r2SCAN+U gives triclinic NiV3O8 (P1, triclinic) (calculated at 300 K) a median free path of the heat carriers of 31 nm, a median group speed of heat-conducting phonon modes of 3.6 km s⁻¹ and a median relaxation time of heat-carrying phonons of 6.5 ps. r²SCAN predicts that monoclinic Ga3SiCN3 (Pm, monoclinic) (calculated at 600 K) has a median free path of the heat carriers of 260 nm, a median group speed of heat-conducting phonon modes of 4.5 km s⁻¹ and a median relaxation time of heat-carrying phonons of 49 ps. r²SCAN predicts that SnGe2Si (I-42d) (at 300 K) has a median free path of the heat carriers of 410 nm, a median group speed of heat-conducting phonon modes of 2.5 km s⁻¹ and a median relaxation time of heat-carrying phonons of 150 ps. r²SCAN gives La3Si2O8F (C2/c) (at 300 K) a median free path of the heat carriers of 25 nm, a median group speed of heat-conducting phonon modes of 2.7 km s⁻¹ and a median relaxation time of heat-carrying phonons of 7.1 ps.